Calculated properties

Compound  Symmetry  System  Functional  Remark  Result
beta-Si₃N₄  P6₃/m  vacancy-Ti pair (V_N–Ti_Si), charge -3, spin 1, on the N site with 3 Si at a mean 1.74 Å, about Cs symmetry, nucleus: Si with 4 N at 1.66 to 1.76 Å, 3.3 Å from the atom with the most spin  PBEsol on HSE06 geometries  the ground state is unsure; the isotropic part lacks core polarization  Si-29 contact hyperfine constant -15.5 MHz; silicon-29 dipolar hyperfine coupling constant (A∥ − A_iso)/2 -0.88 MHz
uncovered Cu(111) compared with hydroxyl-covered monoclinic ZrO₂(1̄11), bridging OH density 4.5 nm⁻²  -  initial uptake of bis(cyclopentadienyl)dimethylhafnium with no inhibitor, precursor at 10 Pa  transition-state theory on rev-vdW-DF2//r²SCAN+rVV10 (no better than guessing on published processes)  this method missed its lab check on sticking probabilities; first steps on ideal surfaces, not a film's selectivity; the limits are for a further step that takes 1 s or no time; this approach missed its lab check on selectivity; uptake on Cu(111) may be too high  lower estimate of log10 of the relative uptake rate, Cu(111) vs. ZrO₂, at T = 150 °C -11.8; lower estimate of log10 of the relative uptake rate, Cu(111) vs. ZrO₂, at T = 250 °C -9.7; lower estimate of log10 of the relative uptake rate, Cu(111) vs. ZrO₂, at T = 350 °C -8.1; upper limit of log10(R_Cu(111)/R_ZrO₂) for uptake at 150 °C -6.1; upper limit of log10(R_Cu(111)/R_ZrO₂) for uptake at 250 °C -4.9; upper limit of log10(R_Cu(111)/R_ZrO₂) for uptake at 350 °C -4.1
amorphous In-Ga-O with In:Ga = 1:1  -  O atom (bonded to 3 In and 1 Ga at 2.12 to 2.27 Å), defect-free, quenched sample 2  LAK on r²SCAN geometries  such values missed their lab check; a learned potential made the glass  ¹⁷O C_Q -2.21 MHz
gaseous c-C3F6  -  name: hexafluorocyclopropane  CCSD(T)//ωB97X-D3(BJ)  -  vertical IP 12.36 eV; adiabatic electron affinity Eea 0.14 eV
Ge  -  Se on a lattice site (Se_Ge), charge +1, 1 unpaired electron, no free-carrier scattering  r²SCAN + T-matrix and Boltzmann transport  this method missed its lab check on dopants that give free carriers; leaves out scattering by the defect's spin or reorientation; sensitive to a small gap between the defect's levels  lattice thermal conductivity κL (300 K, 1e17 defects/cm³) 60.3 W m⁻¹ K⁻¹; κph (T = 300 K, n_def = 1 × 10¹⁸ cm⁻³) 59.7 W m⁻¹ K⁻¹; phonon contribution to the thermal conductivity at 300 K with 1 × 10¹⁹ defects per cm³ 55.0 W m⁻¹ K⁻¹; lattice thermal conductivity κL (300 K, 1e20 defects/cm³) 36.7 W m⁻¹ K⁻¹; 300 K lattice thermal conductivity at a defect density of 1E21 cm-3 14.2 W m⁻¹ K⁻¹
a-In–Ga–Zn–O with cation ratio In:Ga:Zn = 1:1:4  -  In atom (bonded to 5 O; 3.82 Å from the defect) at an O vacancy (charge 0; the missing O was bonded to 4 Zn; nearest metals Zn at 1.5 Å, Zn at 1.8 Å, Zn at 1.9 Å, Zn at 2.8 Å and Zn at 3.3 Å)  r2SCAN meta-GGA  such values missed their lab check, which had only other elements; a learned potential made the glass  C_Q(¹¹⁵In) 246 MHz; EFG asymmetry parameter η 0.32
substitutional N on the O site in amorphous Ga-Zn-O (Ga:Zn = 1:2)  -  at an O site originally bonded to Ga at 1.82 Å, Zn at 1.92 Å, Zn at 1.99 Å  HSE06 (relaxed in HSE06)  a learned potential made the glass; not checked against measurements, and a related check on crystals missed; one site in one model  incorporation energy of ½N₂ into the O vacancy (initial charge 0, final charge -1, Fermi energy at the CBM, negative if exothermic) -0.18 eV; incorporation energy of ½N₂ into the O vacancy (initial charge +2, final charge -1, Fermi energy at the CBM, negative if exothermic) -1.56 eV
polar Pca2₁ phase of HfO₂ with 3.12 cat.% V and N on 1.56% of anion sites  -  stress-free, one quasi-random Hf31VO63N cell, uniform polarization reversal through the tetragonal structure  DFT (PBEsol)  not checked against measurements; the tetragonal structure is distorted  energy barrier for polarization reversal 76.2 meV per formula unit; energy difference between the reversed and initial states at fixed dopant positions 1.7 meV per formula unit; spontaneous polarization Ps (half the switched charge along c) 52.3 μC cm⁻²
polar orthorhombic (Pca21) HfO2 with Ba on 3.12% of the cation sites and compensating vacancies on 1.56% of the O sites  -  (111) film at +2% biaxial strain, one quasi-random Hf31BaO63 cell, single domain, axis 1 the long one and 3 along the polarization as counted from fluorite  r2SCAN meta-GGA  not checked against measurements  C44 84 GPa; C55 60 GPa; C66 102 GPa
amorphous organosilicate dielectric (SiCOH) containing one -CH3 group per silicon atom (simulated as Si₂₂C₂₂O₃₃H₆₆)  -  reaction Si-CH3 + HF → Si-F + CH4 of one molecule with one Si-CH3 bond, at one 1.84 Å bond picked as typical, with the attacked Si bonded to 3 O and 1 C, and the leaving C to 3 H and 1 Si at angles of 110°, 111° and 113° to the bond  PBE0-D3(BJ) on r²SCAN+rVV10 geometries  the same calculation in r2SCAN+rVV10 missed its lab check on reaction energies; the glass is a bond-switching model  E(reacted glass) + E(gas-phase by-product) − E(pristine glass) − E(gas-phase reactant) -1.43 eV
Co monomer on Ir(111)  -  -  transition-state theory on r²SCAN+rVV10  this method missed its lab check on barriers; the prefactor is assumed, and may be tenfold off  jump rate per path along the easiest diffusion direction at 25 °C 1.5e+09 s⁻¹; jump rate per path along the easiest diffusion direction at 100 °C 1e+10 s⁻¹; jump rate per path along the easiest diffusion direction at 250 °C 9.5e+10 s⁻¹; jump rate per path along the easiest diffusion direction at 400 °C 3.5e+11 s⁻¹
Mo(PhMe)2 adsorbed on Mo(110)  -  -  r²SCAN+rVV10//rev-vdW-DF2  the same calculation in rev-vdW-DF2 missed its lab check  adsorption energy ΔE_ads (exothermic negative) -2.34 eV; formation energy, ΔE_form, using solid Mo, CH₄ gas and H₂ gas as references 14.75 eV
CO-covered Mo/N-terminated β-Mo₂N(001) surface  -  1.08 nm² cell  optB88-vdW//rev-vdW-DF2  not checked against measurements; the surface itself rearranges; at best metastable in rev-vdW-DF2  average chemisorption or physisorption energy per adsorbate at 14.8 per nm², negative if bound -1.07 eV
amorphous InGaZnO₄  -  10 non-hydroxyl O atoms (those within 4 Å of the defect) at interstitial H (charge -1; as a hydroxyl; nearest metals Ga at 2.3 Å, Ga at 2.4 Å, Ga at 2.7 Å, Zn at 2.7 Å and Zn at 2.7 Å)  r2SCAN meta-GGA  not checked against measurements; a learned potential made the glass; the structure isn't a minimum in HSE06; it may ionize in a larger cell; metals trap two of the electrons, and in HSE06 such forms are almost never as stable as charge +1; includes a lasting rearrangement of the glass; without the cell's charged background, about 0.2 eV higher per unit of positive charge  mean initial-state O 1s core-level shift (CLS) in binding energy vs. the same atoms without the defect 0.09 eV
Al_Zn-H complex near the a-Al₂O₃/a-InGaZn₄O₇ interface  -  2.3 Å into the amorphous InGaZn4O7 from interface 1  r2SCAN meta-GGA  one site in one model; not checked against measurements  energy released on binding a free H atom, with the Fermi level at the valence-band maximum of amorphous InGaZn₄O₇ 4.17 eV; binding energy of H relative to a free H atom (positive if bound), Fermi level at midgap of amorphous InGaZn₄O₇ 3.51 eV; energy gain on capture of a free H atom (positive if bound), Fermi level at the a-InGaZn₄O₇ conduction band minimum 2.85 eV
Ru  P6₃/mmc  in tension along [2-1-10], other stresses relaxed  DFT (PBEsol)  -  true stress σ at a tensile strain of 13.8% 31.7 GPa; true stress σ at a tensile strain of 15% 30.0 GPa
Mg and Mo co-doped wurtzite GaN (12.5% and 4.17% of cation sites, respectively)  -  stress-free, one quasi-random Ga40Mg6Mo2N48 cell  r2SCAN meta-GGA  not checked against measurements  basal-plane static dielectric constant at fixed strain 10.80; ε33^S (static) 12.70
monoclinic (P21/c) ZrO2 with Pb on 9.38% of the cation sites and compensating vacancies on 4.69% of the O sites  -  stress-free, one quasi-random Zr29Pb3O61 cell  r2SCAN meta-GGA  not checked against measurements  relative energy with respect to the ferroelectric Pca2_1 phase -9.3 meV per formula unit
aqueous cleavage of the Si-Si bond of Si(OH)-Si at a corner of a ten-atom cage cut from silicon and capped with H, as on a (111) face (a cluster model of silicon) by HF  -  3 further explicit waters, etchant at 1 mol/L, associative path  LC-ωPBE-D3(BJ)/SMD//B3LYP-D4  this method missed its lab check; no saddle was found, so a constrained structure stands in for it  G_rel of the second TS (Si–Si bond rupture, 25 °C, zero at the isolated reactants) 109.0 kJ mol⁻¹
gas-phase reaction e + GaF → Ga⁺ + F + 2e  -  -  ωB97M-V//ωB97X-D3(BJ)  not checked against measurements  thermochemical threshold at 0 K 11.88 eV
baddeleyite-type HfO₂  -  native O interstitial (Oᵢ), charge -2, C1 symmetry  HSE06 at r²SCAN's lattice  -  average distance between the defect O atom and 2 neighboring Hf atoms 2.088 angstrom
gas-phase reaction SiCl3F → SiCl2F + Cl  -  -  a collision-limit estimate on ωB97M-V//PBE0-D3(BJ) with Lindemann falloff  not checked against measurements  upper bound on the rate constant as log10(k/s⁻¹), 300 °C, 100 Pa N₂ -26.5
a-In–Ga–Zn–O with cation ratio In:Ga:Zn = 2:3:1  -  O atom (bonded to 3 In and 1 Zn at 2.01 to 2.27 Å), defect-free, quenched sample 1  r2SCAN meta-GGA  such values missed their lab check; a learned potential made the glass  ¹⁷O C_Q -1.77 MHz; EFG asymmetry parameter η 0.46
second intermediate in the aqueous cleavage of the Si-O bond of Si(OH)3-OSiH3 (a cluster model of SiO2) by H3PO4 with H3O⁺  -  3 further explicit waters, etchant at 1 mol/L, its parts already together, associative path; at this point: adduct  B3LYP-D4/C-PCM  -  Si-O bond distance (bond to the leaving group) 1.841 angstrom
hexagonal MgB₂  -  (10-11) top surface, current in that plane and perpendicular to [-12-10], single crystal with fully diffuse surfaces  r²SCAN + a Boltzmann size-effect model  not checked against measurements; its bulk resistivity comes from a calculation that missed its lab check  electrical resistivity as a 5 nm thin film at 295 K 14.0 micro-ohm cm; electrical resistivity as a 10 nm thin film at 295 K 10.4 micro-ohm cm; electrical resistivity as a 20 nm thin film at 295 K 8.28 micro-ohm cm
gaseous Ge(O)Me2  -  name: dimethyloxogermanium  B2GP-PLYP-D3(BJ)//ωB97X-D3(BJ)  not checked against measurements  vertical IP 9.29 eV; adiabatic IP 8.92 eV; adiabatic electron affinity Eea 0.61 eV; vertical detachment energy of the anion 1.47 eV
second transition state in the aqueous cleavage of the Si-N bond of Si(NHSiH3)2F-NHSiH3 (a cluster model of silicon nitride) by F⁻ with NH4⁺  -  3 further explicit waters, etchant at 1 mol/L, its parts already together, associative path; at this point: H transfer  ωB97M-V/SMD//B3LYP-D4  -  Wiberg bond order (WBO) of the silicon–nitrogen bond to the leaving group 0.58; central Si atomic charge (IAO) 1.82 e; IAO charge on the leaving N -1.04 e
pre-reaction complex of the gas-phase protolysis TiF₄ + HCOOH → Ti(HCOO)F₃ + HF  -  singlet  ωB97M-V//ωB97X-D3(BJ)  not checked against measurements  enthalpy relative to the separated reactants at 298 K -60.3 kJ mol⁻¹
gaseous Ga(NMe3)  -  name: (trimethylamine)gallium  ωB97M-V//ωB97X-D3(BJ)  -  weight of Ga-centered 4p orbitals in the vertical-ionization hole orbital 93 %; fraction of the orbital vacated by vertical ionization not spanned by the occupied free-atom shells 6 %; r.m.s. radius of the orbital that loses an electron on vertical ionisation 2.1 angstrom
heavily tellurium-doped 3C-SiC (F-43m, doping concentration 1.8×10²¹ cm⁻³, 3.7% Si-site substitution)  -  periodic array of neutral dopants, at the undoped r2SCAN lattice, site symmetry -43m, no spin-orbit coupling  LAK on r²SCAN geometries  the same calculation in HSE06 missed its lab check; another form is close in energy, and other methods may prefer it; the Fermi level is uncertain  EF − E_VBM 2.908 eV
wurtzite CdS  P6₃mc  interstitial Ti atom (Tiᵢ), in the growth that favours it most, with chemical potentials relative to the elements of -1.84 eV for Ti  r²SCAN+rVV10 with HSE06 band edges  a lower state may be missing; not checked against measurements  energy of formation for net charge +2 with the electron chemical potential at the VBM -0.79 eV; defect formation energy E^f for a mid-gap Fermi level 1.44 eV
oxygen vacancy with 2 incorporated hydrogen atoms near the interface of amorphous Al₂O₃ on amorphous InGa₃Zn₂O₈  -  0.7 Å into the amorphous Al2O3 from interface 1  HISS  one site in one model; one charge is only metastable; the passivant doesn't stay bonded at the defect; includes a wider rearrangement of the stack; an unsure charge correction; the same calculation in HSE06 missed its lab check  Fermi level above the amorphous InGa₃Zn₂O₈ VBM at which charge states +4 and +2 have equal formation energy 4.16 eV; Fermi level above the amorphous InGa₃Zn₂O₈ VBM at which charge states +4 and 0 have equal formation energy 3.98 eV